Simulation summary

According to DFT-PBEsol, CoMgSn (P4/nmm) (constrained to the MgCoGe lattice) has an average nearest-neighbour interatomic distance of 2.532 Å and an average of the 4 shortest interatomic distances from the Sn site of 2.490 Å. According to DFT (r2SCAN), AgMn₂SbTe₄ (I4̄2m) (constrained to the AgCu₂SbTe₄ lattice) has an average nearest-neighbour interatomic distance of 2.643 Å and an average of the 4 shortest interatomic distances from the Mn site of 2.604 Å. According to hybrid DFT (HSE06), hexagonal CdSe ([11̄00] axis strained by +2.4%, remaining dimensions unchanged) has an average nearest-neighbour interatomic distance of 2.680 Å, a shortest Cd–X distance (X in the first shell) of 2.680 Å and a longest Cd–X distance (X = first-shell neighbor) of 2.689 Å. According to DFT (r2SCAN), O₆Pt₃Tc (Cmmm) (under biaxial strain of +3% in the (010) plane, other dimensions fixed) has an average nearest-neighbour interatomic distance of 2.052 Å, a shortest O–X distance (X in the first shell) of 2.010 Å and a longest O–X distance (X = first-shell neighbor) of 2.586 Å. At the HSE06+D3 level, CBrF3 (Cmc21) (on the lattice of CClF3) shows an average nearest-neighbour interatomic distance of 1.447 Å and an avg. 1NN shell distance (Br site) of 1.911 Å. According to DFT (r2SCAN), B₄V₃ (Immm) (under +4.5% shear between [001] and [010]) has an average nearest-neighbour interatomic distance of 1.940 Å, a shortest V–X distance (X in the first shell) of 2.176 Å and a longest V–X distance (X = first-shell neighbor) of 2.395 Å. According to DFT (r2SCAN), AsCuHfSi (P4/nmm) (under +0.75% shear between [001] and [100]) has an average nearest-neighbour interatomic distance of 2.572 Å, a shortest Cu–X distance (X in the first shell) of 2.498 Å and a longest Cu–X distance (X = first-shell neighbor) of 2.567 Å. At the hybrid DFT (HSE06) level, CdO₂S₁₂Si₄Sr₄Zn (P4̄) ([100] axis strained by +3%, remaining dimensions unchanged) shows an average nearest-neighbour interatomic distance of 2.189 Å, a shortest Si–X distance (X in the first shell) of 1.672 Å and a longest Si–X distance (X = first-shell neighbor) of 1.674 Å. According to DFT (r2SCAN), GeNi₂Si₃Ti₃ (Cm) (constrained to the Hf₃Ni₂Si₃Ge lattice) has an average nearest-neighbour interatomic distance of 2.397 Å and an avg. 1NN shell distance (Ti site) of 2.895 Å. According to DFT (r2SCAN), GeSc₅Te₄ (I4/m) (under +3% shear between [100] and [001]) has an average nearest-neighbour interatomic distance of 2.779 Å, a shortest Sc–X distance (X in the first shell) of 2.644 Å and a longest Sc–X distance (X = first-shell neighbor) of 3.131 Å. At the DFT (r2SCAN) level, CFe₂Ge₂LaY (Cm) ([100] axis strained by +1%, remaining dimensions unchanged) shows an average nearest-neighbour interatomic distance of 2.195 Å, a shortest La–X distance (X in the first shell) of 2.726 Å and a longest La–X distance (X = first-shell neighbor) of 2.726 Å. At the DFT-PBEsol level, CoPd₂Re (I4/mmm) (constrained to the MnPd₂Co lattice) shows an average nearest-neighbour interatomic distance of 2.650 Å and an average of the 12 shortest interatomic distances from the Re site of 2.662 Å. At the DFT (r2SCAN) level, Ga₂GeP₄Sn (Fmm2) (constrained to the SnIn₂GeP₄ lattice) shows an average nearest-neighbour interatomic distance of 2.454 Å and an average of the 4 shortest interatomic distances from the Ga site of 2.525 Å. At the DFT-PBEsol level, AgCoNiRh (Cmm2) (constrained to the RuRhNiAg lattice) shows an average nearest-neighbour interatomic distance of 2.481 Å and an average of the 12 shortest interatomic distances from the Co site of 2.678 Å. According to DFT (r2SCAN), AgAl₆CuNi₂ (P3m1) (under +1.5% shear between [0001] and [112̄0]) has an average nearest-neighbour interatomic distance of 2.410 Å, a shortest Cu–X distance (X in the first shell) of 2.435 Å and a longest Cu–X distance (X = first-shell neighbor) of 2.892 Å. According to DFT (r2SCAN), LaRu₁₂ (I4/mmm) (constrained to the LaFe₁₂ lattice) has an average nearest-neighbour interatomic distance of 2.479 Å and an avg. 1NN shell distance (Ru site) of 2.622 Å.